DFT results

## AsBaMgPSr (Cmc21, no. 36)
AK13 results
directionally averaged hole effective mass (harmonic mean): 0.830 m₀